DFT results

At the TASK level, an N dangling bond (backed by two Si) with S in place of the N near the interface of SiO2 on Si3N4 (6.0 angstroms inside the Si3N4 (amorphous) from interface 2) (remark: one site in one model; one charge is only metastable; the glass itself may hold the carrier; the same calculation in HSE06 missed its lab check) shows a transition level above valence band of amorphous Si3N4 (+2/+1) of -0.65 eV and a transition level above valence band of amorphous Si3N4 (+1/0) of -0.34 eV.